Calculated properties

With Stillinger-Weber (force field), we obtain for trigonal Cd3S2Se (P3m1) a min. optical phonon freq. at Γ (imag. as negative) of 70.35 cm^-1.
With DFT (PBEsol), we obtain for trigonal MgHgSeTe (P3m1) a min. optical phonon freq. at Γ (imag. as negative) of 25.84 cm^-1.
Calculations on W2BSi (P-6m2) with DFT (PBEsol) yield a min. optical phonon freq. at Γ (imag. as negative) of 149.3 cm^-1.
Calculations on HfMoO5 (C2/m) with r2SCAN meta-GGA yield a min. optical phonon freq. at Γ (imag. as negative) of 46.58 cm^-1.
Calculations on AuPAsI (Pmm2) with DFT (PBEsol) yield a min. optical phonon freq. at Γ (imag. as negative) of 24.73 cm^-1.
Calculations on alpha-NaS (P-62m) (at 1 GPa) with PET-OMAD-S (machine-learned potential) yield a min. optical phonon freq. at Γ (imag. as negative) of 53.01 cm^-1.
With DFT (PBE), we obtain for rhombohedral LaScSb2O6 (R3m) a min. optical phonon freq. at Γ (imag. as negative) of 34.69 cm^-1, a one-third of the trace of the high-frequency dielectric tensor of 4.110, a mean long-wavelength refractive index of 2.027 and a linear birefringence (e-ray index minus o-ray index) of -0.094.
Calculations on CdPbS2 (P4/mmm) (at 2 GPa) with DFT (PBE) yield a min. optical phonon freq. at Γ (imag. as negative) of 33.99 cm^-1.